compound, space group, case, theory, remark, result
bare β-Si3N4(0001), -, "surface N atom (bonded to 2 Si, and to Si of the adsorbate; 0.2 Å below the adsorbate-free surface's top heavy atom) beside reacted SiH2(NEt2)2 (split into C8H21N2Si (on N and Si) and H (on Si)), coverage 0.67 per nm²", HSE06 ΔSCF on r²SCAN+rVV10 geometries, "its lab check passed, but had no case like this; the surface is metastable, as it has a lower form; other products may be lower", BE(N 1s) relative to E_vac of the surface prior to adsorption (single-line experimental calibration) 403.36 eV; N 1s core-level shift with respect to the substrate line 0.70 eV
GaAs (F-43m) with F on 6.25% of the As sites (1.4×10²¹ cm⁻³), -, "periodic array of neutral dopants, at the undoped r2SCAN lattice, site symmetry mm2, no spin-orbit coupling", r2SCAN meta-GGA, not checked against measurements; the host is distorted throughout the cell, doping-induced shift of the lowest VBM-derived level -0.299 eV; spectral weight (SW) of the lowest of the levels split from the top of the valence band 47 %; doping-induced shift of the second-lowest sublevel of the split valence band edge 0.012 eV; second-lowest-sublevel spectral weight of the split valence band edge E_v 27 %
"SiO₂ (amorphous, free surface OH: 1.4 nm⁻²)", -, "etch step (*O)3SiF + HF(g) + NH3(g) → (*O)2SiF2 + *OH + NH3(g) (HF breaking the Si-O back bond, with NH3 as the proton's relay), at the Si that starts bonded to F at 1.58, O at 1.63, O at 1.63 and O at 1.65 Å, whose 1.65 Å bond breaks, 1.45 nm² cell", HSE06-D3(BJ)//r²SCAN+rVV10, "one patch of a glass that a learned potential made; one site of one small amorphous model; the surface is metastable, as it has a lower form", "calculated gap between the highest occupied and lowest unoccupied levels of the thin slab before reaction, including surface states 6.94 eV; vacuum-aligned HOMO level of the starting slab -8.98 eV; slab LUMO energy vs. vacuum before the reaction step -2.03 eV; calculated post-step slab gap (thin slab, incl. surface states, free of gaseous products) 6.96 eV; highest occupied orbital energy ε_HOMO of the slab relative to E_vac (post-step, any volatile product removed) -8.80 eV; lowest unoccupied energy level of the slab relative to vacuum after the reaction step and removal of any gaseous product -1.83 eV"
amorphous GaZnO_x (Ga/Zn = 1/2), -, "O atom (neighbours Zn at 1.90 Å (which has 4 O), Zn at 1.93 Å (4 O), Zn at 1.98 Å (4 O), Zn at 2.08 Å (4 O)), defect-free, quenched sample 7, rearranged to a lower form, 1 eV broadening, energy scale calibrated to ZnO's measured peak", LAK with a full core hole on r²SCAN geometries, such values missed their lab check; a learned potential made the glass, onset energy of the oxygen K-edge NEXAFS spectrum at the 0.25 Mb level 531.82 eV; spectral centroid E_c of the oxygen K-edge absorption in the range 528 to 548 eV 538.80 eV; O K-edge XANES peak energy (peak 1 of 4) 534.4 eV; energy of the 2nd of 4 peaks in the O K-edge XANES 537.5 eV; energy position of peak 3 of 4 in the O K-edge absorption spectrum 544.4 eV; O K-edge XANES peak energy (peak 4 of 4) 547.1 eV
wurtzite GaN, P63mc, "Ge on Ga's site next to a vacancy of N, net spin 0 μB at charge +2 and 1 μB at charge +1, in a metastable form at charge +1", HSE06 hybrid DFT, the pair isn't bound at some charges; such values missed their lab check, photoluminescence linewidth at 0 K for recombination of a valence-band hole with the defect in charge state +1 0.37 eV
Ir(111) surface with a 1/4 ML (2×2) oxygen overlayer in fcc hollow sites, -, "C atom (in C7H9; bonded to 3 C) of the adsorbed product of the step Ru(EtCp)2 → Ru(EtCp)* + EtCp*, coverage 0.98 per nm²", r²SCAN+rVV10, the product may have lower forms, length of the shortest carbon–carbon bond 1.40 angstrom; longest C–C bond 1.49 angstrom; vertical position with respect to the top non-H surface atom prior to adsorption 1.9 angstrom
corundum (Al₂O₃), -, "vanadium substitutional on Al, charge +1, spin 1/2, about C1 symmetry, nucleus: Al with 6 O at 1.85 to 1.96 Å, 3.28 Å from the atom with the most spin", r²SCAN on HSE06 geometries, -, net spin within the atom's Voronoi cell 0.003 electrons
amorphous InZnO_x (In/Zn = 1/3), -, H on metal at interstitial H (charge -1), LAK on r²SCAN geometries, "such values missed their lab check, which had only other elements; a learned potential made the glass; some sites may ionize in a larger cell; some sites aren't minima in HSE06; some sites include a lasting rearrangement of the glass; most sites probably have a lower form", "avg. absolute ²H QCC (C_Q, 28 sites) 0.058 MHz; smallest ²H NMR quadrupolar coupling magnitude C_Q in a set of 28 sites 0.027 MHz; upper end of the range of ²H C_Q magnitudes at 28 sites 0.091 MHz; 1σ variation over 28 sites in the unsigned ²H NMR quadrupolar coupling C_Q 0.014 MHz; magnitude of the ²H quadrupole coupling constant C_Q (e²qQ/h), mean of 3 sites bonded to 1 In and 1 Zn 0.071 MHz; magnitude of the ²H quadrupole coupling constant C_Q (e²qQ/h), mean of 4 sites bonded to 1 In and 2 Zn 0.052 MHz"
TaN, P-62m, W migration by the interstitial mechanism, r2SCAN meta-GGA, not checked against measurements, migration energy in the (001) plane 2.19 eV; E_m (3D) 2.55 eV
clean TiO₂-terminated tetragonal SrTiO₃(001) surface after substitution of 0.8 O nm⁻² by 2 F each, -, 1.21 nm² cell, HSE06//r²SCAN+rVV10, -, valence band maximum of the slab's upper half relative to vacuum -6.86 eV; LUMO level of the upper half of the slab relative to vacuum -3.76 eV
Ge dangling bond (backed by two Si and one Ge) with added SH near the interface of SiO2 on relaxed Si0.5Ge0.5(001), -, 0.9 Å into the Si0.5Ge0.5 from interface 1, HSE06 hybrid DFT, "one site in one model; the site was built around H, so may be tight; a lower structure may be missing; not checked against measurements", "passivation reaction energy (negative if exothermic) exchanging atoms with orthorhombic S8 and H2 molecules (Fermi level at mid-gap of Si0.5Ge0.5) -0.93 eV; reaction energy for defect + H₂S → passivated defect + 1/2 H₂ (negative if exothermic), Fermi level at midgap of Si₀.₅Ge₀.₅ -0.51 eV"
am-HfO₂ with a surface OH concentration of 6.7 per nm², -, "C atom (bonded to 2 H, N and C; one of 2 alike) of intact adsorbed SiH3(NEt2), coverage 0.84 per nm²", r²SCAN on r²SCAN+rVV10 geometries, "one small patch, and a learned potential made the glass", "ground-state Bader charge of C 0.29 e; C Bader charge (core-hole state, incl. hole charge) -0.77 e; increase in the adsorbate's Bader electron population with the core hole (an overestimate of the charge transfer) 0.11; peak-to-peak variation of the initial-state carbon 1s shift among like atoms 0.08 eV"